- WGeO4 (P213): GGA-PBE total-energy difference E − E_Pnna 16.04 meV/atom